First-principles data

Compound	Case	Method	Remark	Change in the same atom's In 3d binding energy on introducing the defect [eV]
HfO<sub>2</sub> on InGa<sub>3</sub>Zn<sub>2</sub>O<sub>8</sub> (both amorphous)	In atom (bonded to 5 O at 2.04 to 2.34 Å; 2.9 Å from the defect's centre; 3.6 Å into the amorphous InGa3Zn2O8 from the interface) at C on O's site with added H (charge +7; 2.9 Å into the amorphous InGa3Zn2O8 from the interface) in a stack	r2SCAN ΔSCF on HSE06 geometries	atoms' shifts narrowly missed their lab check; one small model of the interface; includes a wider rearrangement of the stack; an unsure alignment; atoms move off their sites	0.80